compound & system & theory & remark & result \\
\hline
the aqueous cleavage of the In-O bond of InCl2(H2O)-OIn(OH)2(H2O) (a cluster model of In2O3) by H3PO4 & 3 further explicit waters, etchant at 1 mol/L, a path on which the metal first binds the new group & LC-ωPBE-D3(BJ)/SMD//B3LYP-D4 & this method missed its lab check; in ωB97M-V/SMD it lies below a neighboring minimum, so is no barrier from that side; includes the metal's uptake of water; the metal may hold too few waters; forms with a further bridge, which can be much lower, were left out & Gibbs energy of the first transition state relative to the separated reactants (In-O forms and H transfer, 25 °C) -67.3 kJ/mol \\
Si–N bond cleavage in the silicon nitride cluster model Si(NH2)F2-N(SiH3)2 by HF with HCl in aqueous solution & 3 more waters included explicitly, 1 mol dm⁻³ etchant with its components already associated, proceeds associatively & ωB97M-V/C-PCM//B3LYP-D4 & this method missed its lab check; in ωB97M-V/SMD it lies below a neighboring minimum, so is no barrier from that side & Gibbs energy of the first transition state relative to the separated reactants (Si-F forms and H transfer, 25 °C) 13.8 kJ/mol; Gibbs energy of the third transition state relative to the separated reactants (H transfer, 25 °C) -41.4 kJ/mol \\
cleavage of the Ge–Si bond by aqueous NH2O⁻ in the Ge(SiH3)3-SiH3 cluster model of SiGe & extra explicit H2O: 3, etchant: 1 mol/L, pathway: direct, no adduct & LC-ωPBE-D3(BJ)/SMD//B3LYP-D4 & this method missed its lab check; no saddle was found, so a constrained structure stands in for it & Gibbs energy of the first transition state relative to the separated reactants (Ge-O forms and Ge-Si breaks, 25 °C) 161.4 kJ/mol \\
the aqueous cleavage of the Ga-N bond of Ga(OH)2(H2O)-NHGa(OH)2(H2O) (a cluster model of GaN) by NH2OH (by its O) & 3 further explicit waters, etchant at 1 mol/L, a path on which the metal first binds the new group & ωB97M-V/C-PCM//B3LYP-D4 & this method missed its lab check; includes the metal's uptake of water; the metal may hold too few waters; forms with a further bridge, which can be much lower, were left out & Gibbs energy of the first transition state relative to the separated reactants (Ga-O forms, 25 °C) 17.1 kJ/mol \\
Si–O bond hydrolysis of Si(OH)3-OH in water & associative mechanism, in pure water, 4 extra water molecules treated explicitly & LC-ωPBE-D3(BJ)/SMD//B3LYP-D4 & this method missed its lab check; in ωB97M-V/SMD it lies below a neighboring minimum, so is no barrier from that side & Gibbs energy of the first transition state relative to the separated reactants (Si-O forms and H transfer, 25 °C) 77.3 kJ/mol; Gibbs energy of the second transition state relative to the separated reactants (2 H transfers, 25 °C) 85.4 kJ/mol \\
aqueous cleavage of the Si-C bond of SiF3-CH=CH2 (a cluster model of a low-k film, as made or after a plasma) by acid hydrolysis with H3O⁺ & 3 additional explicit water molecules, 1 M etchant, associative mechanism & r2SCAN-D4/SMD//B3LYP-D4 & this method missed its lab check; no saddle was found, so a constrained structure stands in for it; in ωB97M-V/SMD it lies below a neighboring minimum, so is no barrier from that side; probably too high, as the hydronium must stay beside the bond & Gibbs energy of the first transition state relative to the separated reactants (Si-O forms, 25 °C) 51.8 kJ/mol \\
the aqueous cleavage of the Hf-O bond of Hf(OH)3-OHf(OH)3 (a cluster model of HfO2) by HF2⁻ with NH4⁺ & 3 further explicit waters, etchant at 1 mol/L, its parts already together, a path on which the metal first binds the new group & ωB97M-V/SMD//B3LYP-D4 & this method missed its lab check; no saddle was found, so a constrained structure stands in for it; includes the metal's uptake of water; the metal may hold too few waters; forms with a further bridge, which can be much lower, were left out & Gibbs energy of the first transition state relative to the separated reactants (Hf-F forms, 25 °C) -77.7 kJ/mol \\
H2O attack on the Si–Si bond of the silicon model cluster SiH3–SiH3 in aqueous solution & associative mechanism, in pure water, 4 extra water molecules treated explicitly & DLPNO-CCSD(T)/CBS//B3LYP-D4 plus ωB97M-V/SMD solvation & this method missed its lab check; in ωB97M-V/SMD it lies below a neighboring minimum, so is no barrier from that side & Gibbs energy of the first transition state relative to the separated reactants (Si-O forms and 2 H transfers, 25 °C) 129.7 kJ/mol \\
the aqueous cleavage of the Si-H bond of Si-H at a corner of a ten-atom cage cut from silicon and capped with H, as on a (111) face (a cluster model of silicon) by F⁻ with NH4⁺ & 3 further explicit waters, etchant at 1 mol/L, its parts already together, associative path & LC-ωPBE-D3(BJ)/SMD//B3LYP-D4 & this method missed its lab check; no saddle was found, so a constrained structure stands in for it; in ωB97M-V/SMD it lies below a neighboring minimum, so is no barrier from that side & Gibbs energy of the first transition state relative to the separated reactants (Si-F forms, 25 °C) 68.7 kJ/mol \\
aq. H2O2 oxidation of Ge(SiH3)2(OH)-SiH3 (Ge-Si bond, SiGe cluster model) & stepwise oxidative pathway, 1 M etchant, 3 added explicit waters & r2SCAN-D4/SMD//B3LYP-D4 & this method missed its lab check; in ωB97M-V/SMD it lies below a neighboring minimum, so is no barrier from that side & Gibbs energy of the first transition state relative to the separated reactants (Si-O forms and 2 H transfers, 25 °C) 59.1 kJ/mol; Gibbs energy of the second transition state relative to the separated reactants (H transfer, 25 °C) 59.6 kJ/mol \\
the aqueous cleavage of the Si-H bond of Si(SiH3)(OH)2-H (a cluster model of silicon) by water (helped by H3PO4) & 3 further explicit waters, etchant at 1 mol/L, associative path & ωB97M-V/SMD//B3LYP-D4 & this method missed its lab check; in ωB97M-V/SMD it lies below a neighboring minimum, so is no barrier from that side & Gibbs energy of the first transition state relative to the separated reactants (Si-O forms and H transfer, 25 °C) 85.3 kJ/mol \\
cleavage of the Al–N bond by aqueous HF2⁻ in the Al(OH)2(H2O)-NHAl(OH)2(H2O) cluster model of AlN & 3 added explicit waters, c(etchant) = 1 mol/L, via initial addition of the new group to the metal & ωB97M-V/C-PCM//B3LYP-D4 & this method missed its lab check; includes the metal's uptake of water; the metal may hold too few waters; forms with a further bridge, which can be much lower, were left out & Gibbs energy of the first transition state relative to the separated reactants (Al-F forms, 25 °C) 8.2 kJ/mol; Gibbs energy of the first intermediate relative to the separated reactants (with the bond whole and a new group other than water on the metal, 25 °C) -45.8 kJ/mol; Gibbs energy of the second transition state relative to the separated reactants (Al-F forms, 25 °C) -25.5 kJ/mol \\